Crystal  Symmetry  Functional  Cell volume per atom [Å3/atom]
titanium vanadium iridium oxide (Ti3VIr2O)  Fd-3m, No. 227  r²SCAN  13.6
CsNaLiAlO3  Cc  PBE0  15.2
Cu3ZnTi24Se48I  Pm, No. 6  r2SCAN+rVV10  24.0
Li2Mo3Te4  R3  r2SCAN+rVV10  22.8
B3AsO6  Cc, No. 9  r²SCAN  14.8
cobalt arsenide (Co5As2)  P63cm, No. 185  r²SCAN  11.6
Rb-W-Mo-Bi compound RbW30Mo12Bi4  Fmmm, No. 69  r²SCAN  18.0
Ca3Hf5C5O3  P4/mmm, No. 123  r²SCAN  12.9